Relaxed structures from a DFT study of Au on Ge's site at the Lomer edge dislocation in Ge (Fd-3m)

They can include metastable forms and reference structures, such as a clean host or a free molecule. Learned potentials proposed many of the starting structures, and made any amorphous part.

The defect in the dipole's cell (AuGe559, charge +1), relaxed in r2SCAN:
560
Lattice="19.962 -20.1924 -2.0262 19.9653 20.1924 1.9898 0 0 16.0607" pbc="T T T"
Ge 28.577 -6.308 -0.081
Ge 26.42 -4.95 -0.051
Ge 30.627 -4.765 -0.124
Ge 20.052 -18.037 -0.02
Ge 22.153 -16.593 -0.025
Ge 18.18 -16.539 -0.017
Ge 20.5 -12.267 -0.026
Ge 24.501 -12.277 -0.028
Ge 16.598 -12.208 -0.02
Ge 12.662 -12.084 -0.015
Ge 26.566 -10.853 -0.034
Ge 10.646 -10.764 -0.009
Ge 14.671 -10.764 -0.016
Ge 18.571 -10.789 -0.021
Ge 22.507 -10.816 -0.03
Ge 8.641 -6.776 -0.007
Ge 12.638 -6.775 -0.013
Ge 16.52 -6.607 -0.018
Ge 20.403 -6.484 -0.028
Ge 24.444 -6.445 -0.041
Ge 32.665 -6.319 -0.05
Ge 10.64 -5.479 -0.008
Ge 6.775 -5.268 -0.007
Ge 14.508 -5.267 -0.01
Ge 18.363 -5.053 -0.02
Ge 22.349 -5.028 -0.031
Ge 34.814 -4.951 -0.039
Ge 9.393 -1.314 -0.01
Ge 11.885 -1.315 -0.005
Ge 5.636 -0.823 -0.005
Ge 15.644 -0.823 -0.013
Ge 1.61 -0.744 -0.002
Ge 19.681 -0.747 -0.02
Ge 23.733 -0.697 -0.032
Ge 37.498 -0.685 -0.036
Ge 27.825 -0.548 -0.044
Ge 33.429 -0.525 -0.017
Ge 30.622 -3.237 1.944
Ge 19.676 -19.446 1.985
Ge 22.336 -15.161 1.983
Ge 18.37 -15.124 1.988
Ge 20.404 -13.691 1.983
Ge 24.423 -13.74 1.98
Ge 16.527 -13.577 1.99
Ge 10.641 -9.428 1.997
Ge 14.667 -9.423 1.99
Ge 18.571 -9.393 1.985
Ge 22.513 -9.362 1.977
Ge 26.581 -9.339 1.966
Ge 30.611 -9.333 1.972
Ge 8.625 -8.107 2.001
Ge 12.661 -8.105 1.997
Ge 16.598 -7.977 1.992
Ge 20.501 -7.912 1.982
Ge 24.513 -7.91 1.971
Ge 28.594 -7.814 1.952
Ge 10.638 -4.178 1.998
Ge 6.865 -3.906 2.001
Ge 14.413 -3.906 1.995
Ge 18.168 -3.637 1.986
Ge 22.161 -3.595 1.978
Ge 26.284 -3.495 1.965
Ge 34.948 -3.495 1.976
Ge 8.867 -2.603 1.997
Ge 12.411 -2.604 2.003
Ge 5.186 -2.22 2.002
Ge 16.095 -2.219 1.996
Ge 20.055 -2.153 1.99
Ge 24.086 -2.109 1.979
Ge 37.141 -2.106 1.971
Ge 28.251 -1.962 1.964
Ge 32.985 -1.957 1.974
Ge 8.274 1.97 2.001
Ge 13.008 1.969 1.998
Ge 4.109 2.111 2.003
Ge 17.178 2.107 1.996
Ge 21.204 2.148 1.989
Ge 25.151 2.222 1.985
Ge 36.079 2.235 1.983
Ge 28.841 2.607 1.973
Ge 32.389 2.611 1.977
Ge 10.639 3.241 1.999
Ge 6.303 3.496 1.999
Ge 14.981 3.492 2.001
Ge 19.101 3.592 1.999
Ge 23.083 3.643 1.995
Ge 26.837 3.907 1.984
Ge 34.392 3.913 1.976
Ge 30.614 4.183 1.98
Ge 8.622 7.828 1.996
Ge 12.669 7.825 2
Ge 16.757 7.903 2.009
Ge 20.755 7.918 1.996
Ge 24.656 7.979 1.988
Ge 28.591 8.106 1.982
Ge 10.645 9.339 1.988
Ge 14.695 9.322 2.012
Ge 18.747 9.367 1.999
Ge 22.684 9.397 1.991
Ge 26.585 9.425 1.987
Ge 24.73 13.582 1.988
Ge 16.824 13.741 1.995
Ge 20.854 13.701 1.993
Ge 22.891 15.134 1.988
Ge 18.914 15.161 1.991
Ge 20.044 -18.043 3.995
Ge 22.145 -16.598 3.987
Ge 18.176 -16.542 3.991
Ge 20.502 -12.265 3.99
Ge 24.507 -12.269 3.983
Ge 16.599 -12.207 3.996
Ge 12.662 -12.083 4.001
Ge 10.645 -10.764 4.006
Ge 14.671 -10.763 3.999
Ge 18.571 -10.788 3.994
Ge 22.509 -10.813 3.986
Ge 26.575 -10.84 3.98
Ge 8.639 -6.776 4.008
Ge 12.637 -6.775 4.003
Ge 16.52 -6.607 3.997
Ge 20.402 -6.485 3.989
Ge 24.439 -6.447 3.982
Ge 28.566 -6.309 3.976
Ge 32.657 -6.31 3.997
Ge 10.639 -5.479 4.007
Ge 6.773 -5.268 4.008
Ge 14.508 -5.267 4.005
Ge 18.363 -5.053 3.996
Ge 22.347 -5.027 3.989
Ge 34.809 -4.952 3.99
Ge 26.412 -4.949 3.981
Ge 30.611 -4.775 3.988
Ge 9.392 -1.314 4.005
Ge 11.884 -1.315 4.01
Ge 5.632 -0.824 4.01
Ge 15.645 -0.824 4.002
Ge 1.602 -0.747 4.013
Ge 19.682 -0.747 3.996
Ge 23.732 -0.696 3.989
Ge 37.489 -0.694 3.982
Ge 27.839 -0.553 3.98
Ge 33.389 -0.551 3.994
Ge 7.859 0.554 4.008
Ge 13.418 0.552 4.006
Ge 3.756 0.693 4.01
Ge 17.527 0.69 4.004
Ge 21.579 0.743 3.999
Ge 25.61 0.827 3.99
Ge 35.618 0.831 3.984
Ge 29.367 1.322 3.984
Ge 31.861 1.322 3.985
Ge 10.642 4.775 4.007
Ge 6.437 4.958 4.006
Ge 14.849 4.954 4.008
Ge 18.915 5.023 4.009
Ge 22.885 5.06 3.998
Ge 26.742 5.27 3.99
Ge 34.481 5.273 3.983
Ge 30.613 5.485 3.985
Ge 8.593 6.31 4.004
Ge 12.691 6.307 4.007
Ge 16.827 6.441 4.014
Ge 20.85 6.492 4.004
Ge 24.731 6.61 3.996
Ge 28.612 6.777 3.99
Ge 32.614 6.779 3.984
Ge 14.681 10.846 4.007
Ge 18.745 10.822 4.006
Ge 22.683 10.793 3.999
Ge 26.582 10.765 3.994
Ge 24.655 12.211 3.994
Ge 16.745 12.276 4.004
Ge 20.754 12.274 4
Ge 12.67 12.372 4.003
Ge 19.097 16.596 4
Ge 23.08 16.551 3.997
Ge 21.201 18.039 3.994
Ge 19.675 -19.448 6.004
Ge 22.334 -15.164 5.991
Ge 18.367 -15.128 5.999
Ge 20.401 -13.694 5.995
Ge 24.42 -13.746 5.985
Ge 16.525 -13.579 6.003
Ge 10.64 -9.428 6.013
Ge 14.666 -9.423 6.005
Ge 18.57 -9.393 6.001
Ge 22.51 -9.363 5.994
Ge 26.575 -9.343 5.992
Ge 30.607 -9.333 6
Ge 8.625 -8.107 6.016
Ge 12.66 -8.105 6.012
Ge 16.596 -7.978 6.007
Ge 20.499 -7.913 5.999
Ge 24.51 -7.912 5.994
Ge 28.586 -7.82 5.995
Ge 10.637 -4.178 6.014
Ge 6.864 -3.907 6.017
Ge 14.411 -3.906 6.011
Ge 18.166 -3.637 6.002
Ge 22.158 -3.594 5.997
Ge 26.278 -3.494 5.995
Ge 34.941 -3.498 6.007
Ge 30.608 -3.238 6.034
Ge 8.866 -2.603 6.012
Ge 12.41 -2.604 6.019
Ge 5.185 -2.221 6.017
Ge 16.094 -2.219 6.011
Ge 20.053 -2.152 6.006
Ge 24.081 -2.107 6.001
Ge 37.136 -2.11 5.992
Ge 28.242 -1.958 5.999
Ge 32.976 -1.962 6.009
Ge 8.271 1.969 6.015
Ge 13.006 1.968 6.013
Ge 4.105 2.11 6.017
Ge 17.176 2.107 6.01
Ge 21.203 2.148 6.005
Ge 25.146 2.228 5.99
Ge 36.074 2.228 5.988
Ge 28.839 2.61 5.993
Ge 32.386 2.607 5.996
Ge 10.638 3.238 6.013
Ge 6.301 3.495 6.012
Ge 14.979 3.49 6.015
Ge 19.101 3.589 6.014
Ge 23.08 3.645 6.003
Ge 26.835 3.91 5.997
Ge 34.389 3.91 5.989
Ge 30.613 4.183 5.992
Ge 8.622 7.83 6.011
Ge 12.667 7.828 6.014
Ge 16.745 7.917 6.017
Ge 20.752 7.919 6.011
Ge 24.654 7.98 6.004
Ge 28.591 8.106 5.997
Ge 10.645 9.342 6.013
Ge 14.677 9.349 6.019
Ge 18.743 9.371 6.013
Ge 22.682 9.398 6.006
Ge 26.584 9.425 6.002
Ge 24.727 13.582 6.003
Ge 16.82 13.741 6.016
Ge 20.85 13.701 6.009
Ge 22.888 15.135 6.004
Ge 18.909 15.162 6.009
Ge 20.051 -18.038 8.009
Ge 22.152 -16.593 8.002
Ge 18.178 -16.541 8.006
Ge 20.498 -12.269 8.003
Ge 24.494 -12.286 7.99
Ge 16.597 -12.209 8.011
Ge 12.661 -12.085 8.015
Ge 26.555 -10.869 7.986
Ge 10.645 -10.765 8.021
Ge 14.67 -10.765 8.014
Ge 18.568 -10.79 8.008
Ge 22.504 -10.819 7.999
Ge 8.639 -6.776 8.024
Ge 12.636 -6.775 8.018
Ge 16.518 -6.607 8.013
Ge 20.399 -6.485 8.005
Ge 24.435 -6.447 8.003
Ge 28.558 -6.32 8.023
Ge 10.639 -5.479 8.023
Ge 6.773 -5.269 8.024
Ge 14.507 -5.267 8.021
Ge 18.36 -5.053 8.012
Ge 22.343 -5.028 8.007
Ge 26.408 -4.951 8.01
Ge 34.801 -4.953 8.023
Ge 9.39 -1.315 8.02
Ge 11.883 -1.315 8.025
Ge 5.632 -0.824 8.025
Ge 15.642 -0.823 8.017
Ge 1.603 -0.748 8.029
Ge 19.676 -0.745 8.012
Ge 23.725 -0.688 8.007
Ge 37.488 -0.698 8.004
Ge 27.8 -0.528 7.991
Ge 33.404 -0.547 8.016
Ge 7.859 0.554 8.023
Ge 13.416 0.553 8.021
Ge 3.756 0.693 8.025
Ge 17.524 0.691 8.018
Ge 21.573 0.744 8.014
Ge 25.594 0.845 7.996
Ge 35.625 0.837 7.994
Ge 29.362 1.318 7.999
Ge 31.859 1.313 8.002
Ge 10.642 4.775 8.019
Ge 6.436 4.957 8.019
Ge 14.848 4.954 8.021
Ge 18.912 5.026 8.018
Ge 22.886 5.056 8.013
Ge 26.741 5.267 8.006
Ge 34.481 5.27 7.998
Ge 30.612 5.482 8
Ge 8.593 6.309 8.019
Ge 12.692 6.308 8.021
Ge 16.824 6.446 8.021
Ge 20.851 6.49 8.017
Ge 24.73 6.608 8.011
Ge 28.611 6.775 8.005
Ge 32.613 6.777 7.998
Ge 14.675 10.85 8.033
Ge 18.743 10.823 8.022
Ge 22.681 10.793 8.015
Ge 26.582 10.765 8.009
Ge 24.654 12.21 8.009
Ge 16.742 12.277 8.027
Ge 20.752 12.274 8.017
Ge 12.662 12.376 8.046
Ge 19.093 16.594 8.02
Ge 23.078 16.552 8.013
Ge 21.197 18.038 8.011
Ge 32.646 -6.311 8.053
Ge 30.596 -4.768 8.102
Ge 19.684 -19.443 10.017
Ge 22.338 -15.161 10.011
Ge 18.369 -15.128 10.015
Ge 20.403 -13.695 10.011
Ge 24.424 -13.742 10.006
Ge 16.526 -13.58 10.019
Ge 10.64 -9.429 10.027
Ge 14.664 -9.425 10.02
Ge 18.565 -9.396 10.015
Ge 22.502 -9.367 10.006
Ge 26.55 -9.38 9.986
Ge 30.605 -9.326 10.014
Ge 8.624 -8.108 10.031
Ge 12.659 -8.107 10.027
Ge 16.594 -7.979 10.022
Ge 20.493 -7.915 10.014
Ge 24.501 -7.922 10.008
Ge 28.535 -7.869 10.013
Ge 10.636 -4.178 10.03
Ge 6.864 -3.907 10.032
Ge 14.41 -3.906 10.026
Ge 18.161 -3.636 10.017
Ge 22.149 -3.591 10.012
Ge 26.266 -3.488 10.02
Ge 34.929 -3.502 10.041
Ge 8.865 -2.603 10.028
Ge 12.409 -2.604 10.034
Ge 5.186 -2.22 10.033
Ge 16.091 -2.218 10.026
Ge 20.046 -2.15 10.021
Ge 24.073 -2.108 10.013
Ge 37.131 -2.115 10.013
Ge 32.959 -1.959 10.02
Ge 28.213 -1.928 9.991
Ge 8.273 1.97 10.029
Ge 13.006 1.969 10.027
Ge 4.108 2.111 10.032
Ge 17.175 2.108 10.025
Ge 21.2 2.151 10.02
Ge 25.147 2.225 10.013
Ge 36.079 2.229 10.001
Ge 28.842 2.606 10.009
Ge 32.384 2.604 10.011
Ge 10.639 3.241 10.028
Ge 6.302 3.496 10.027
Ge 14.979 3.492 10.029
Ge 19.098 3.593 10.027
Ge 23.081 3.643 10.022
Ge 26.837 3.906 10.014
Ge 34.388 3.906 10.005
Ge 30.614 4.182 10.008
Ge 8.62 7.826 10.025
Ge 12.667 7.826 10.029
Ge 16.75 7.91 10.027
Ge 20.754 7.916 10.025
Ge 24.655 7.978 10.019
Ge 28.591 8.104 10.012
Ge 10.644 9.338 10.037
Ge 14.684 9.336 10.033
Ge 18.745 9.368 10.028
Ge 22.682 9.397 10.021
Ge 26.584 9.424 10.016
Ge 24.728 13.581 10.018
Ge 16.815 13.742 10.038
Ge 20.85 13.702 10.026
Ge 22.888 15.134 10.019
Ge 18.906 15.161 10.028
Ge 30.536 -3.18 10.144
Ge 20.054 -18.036 12.024
Ge 22.154 -16.593 12.019
Ge 18.18 -16.542 12.023
Ge 20.499 -12.269 12.02
Ge 24.501 -12.279 12.016
Ge 16.598 -12.209 12.026
Ge 12.662 -12.085 12.03
Ge 26.562 -10.857 12.01
Ge 10.645 -10.766 12.036
Ge 14.671 -10.765 12.03
Ge 18.57 -10.79 12.024
Ge 22.506 -10.818 12.016
Ge 8.642 -6.777 12.039
Ge 12.635 -6.776 12.033
Ge 16.511 -6.609 12.028
Ge 20.383 -6.486 12.019
Ge 24.409 -6.444 12.009
Ge 28.576 -6.307 11.951
Ge 10.639 -5.48 12.038
Ge 6.778 -5.269 12.039
Ge 14.503 -5.267 12.035
Ge 18.35 -5.053 12.026
Ge 22.323 -5.031 12.017
Ge 26.402 -4.994 12.001
Ge 34.82 -4.997 12.032
Au 30.608 -4.84 12.025
Ge 9.392 -1.314 12.036
Ge 11.884 -1.315 12.041
Ge 5.636 -0.823 12.04
Ge 15.642 -0.823 12.032
Ge 1.609 -0.745 12.043
Ge 19.677 -0.745 12.027
Ge 23.725 -0.69 12.019
Ge 37.499 -0.69 12.013
Ge 27.804 -0.543 12.017
Ge 33.427 -0.541 12.016
Ge 7.862 0.555 12.038
Ge 13.417 0.554 12.036
Ge 3.761 0.695 12.04
Ge 17.524 0.692 12.034
Ge 21.573 0.745 12.029
Ge 25.599 0.837 12.023
Ge 35.633 0.841 12.011
Ge 29.365 1.308 12.013
Ge 31.865 1.308 12.017
Ge 10.643 4.776 12.035
Ge 6.438 4.957 12.035
Ge 14.848 4.954 12.036
Ge 18.912 5.026 12.034
Ge 22.886 5.056 12.03
Ge 26.741 5.265 12.021
Ge 34.481 5.269 12.012
Ge 30.612 5.482 12.016
Ge 8.592 6.309 12.035
Ge 12.693 6.307 12.037
Ge 16.824 6.445 12.037
Ge 20.851 6.49 12.034
Ge 24.731 6.607 12.027
Ge 28.611 6.774 12.021
Ge 32.614 6.776 12.014
Ge 14.682 10.834 12.04
Ge 18.747 10.82 12.036
Ge 22.684 10.791 12.029
Ge 26.583 10.763 12.024
Ge 24.656 12.209 12.024
Ge 16.745 12.271 12.045
Ge 20.755 12.272 12.032
Ge 19.097 16.595 12.037
Ge 23.081 16.551 12.028
Ge 21.201 18.039 12.027
Ge 32.647 -6.305 12.079
Ge 12.684 12.364 12.096
Ge 30.699 -3.176 13.897
Ge 19.685 -19.443 14.032
Ge 22.338 -15.161 14.028
Ge 18.368 -15.129 14.032
Ge 20.402 -13.695 14.028
Ge 24.424 -13.742 14.024
Ge 16.528 -13.579 14.035
Ge 10.641 -9.429 14.042
Ge 14.665 -9.425 14.036
Ge 18.568 -9.395 14.031
Ge 22.508 -9.365 14.023
Ge 26.574 -9.355 14.019
Ge 30.613 -9.326 14.019
Ge 8.626 -8.108 14.047
Ge 12.66 -8.106 14.042
Ge 16.596 -7.979 14.037
Ge 20.497 -7.914 14.027
Ge 24.509 -7.917 14.014
Ge 28.571 -7.826 13.963
Ge 10.639 -4.178 14.044
Ge 6.867 -3.906 14.047
Ge 14.413 -3.906 14.041
Ge 18.166 -3.636 14.031
Ge 22.16 -3.592 14.021
Ge 26.299 -3.497 13.991
Ge 34.961 -3.489 14.012
Ge 8.868 -2.603 14.043
Ge 12.412 -2.603 14.049
Ge 5.19 -2.219 14.048
Ge 16.094 -2.217 14.041
Ge 20.053 -2.151 14.035
Ge 24.092 -2.114 14.021
Ge 37.152 -2.107 14.02
Ge 28.272 -1.959 14.014
Ge 33.017 -1.925 14.044
Ge 8.274 1.971 14.046
Ge 13.008 1.97 14.043
Ge 4.11 2.112 14.048
Ge 17.176 2.108 14.041
Ge 21.201 2.15 14.035
Ge 25.148 2.223 14.032
Ge 36.079 2.231 14.019
Ge 28.844 2.603 14.019
Ge 32.386 2.607 14.021
Ge 10.639 3.241 14.044
Ge 6.303 3.496 14.044
Ge 14.98 3.493 14.045
Ge 19.099 3.594 14.043
Ge 23.082 3.643 14.039
Ge 26.839 3.904 14.029
Ge 34.391 3.909 14.021
Ge 30.614 4.182 14.024
Ge 8.621 7.827 14.041
Ge 12.669 7.826 14.045
Ge 16.751 7.908 14.045
Ge 20.754 7.916 14.041
Ge 24.655 7.978 14.034
Ge 28.591 8.104 14.027
Ge 10.645 9.337 14.043
Ge 14.689 9.333 14.049
Ge 18.746 9.368 14.044
Ge 22.683 9.396 14.037
Ge 26.584 9.423 14.032
Ge 24.736 13.58 14.033
Ge 16.85 13.742 14.05
Ge 20.869 13.699 14.04
Ge 22.901 15.134 14.035
Ge 18.933 15.158 14.042
Ge 17.526 0.692 16.049
Ge 21.578 0.743 16.043
Ge 25.604 0.833 16.04
Ge 35.636 0.85 16.038
Ge 29.37 1.313 16.029
Ge 31.868 1.32 16.032
Ge 22.887 5.056 16.046
Ge 26.742 5.266 16.035
Ge 34.481 5.271 16.027
Ge 30.612 5.482 16.031
Ge 8.592 6.309 16.049
Ge 24.731 6.608 16.042
Ge 28.612 6.775 16.037
Ge 32.614 6.777 16.03
Ge 22.687 10.792 16.045
Ge 26.584 10.764 16.039
Ge 24.658 12.21 16.04
Ge 12.717 12.326 16.044
Ge 20.76 12.272 16.046
Ge 19.108 16.598 16.046
Ge 23.085 16.552 16.043
Ge 21.209 18.041 16.041
Ge 7.862 0.555 16.053
Ge 13.418 0.554 16.052
Ge 3.761 0.695 16.056
Ge 10.643 4.776 16.052
Ge 6.438 4.957 16.052
Ge 14.849 4.953 16.053
Ge 18.913 5.025 16.051
Ge 12.693 6.307 16.052
Ge 16.825 6.445 16.055
Ge 20.851 6.49 16.05
Ge 14.704 10.812 16.073
Ge 18.753 10.819 16.053
Ge 16.753 12.267 16.051
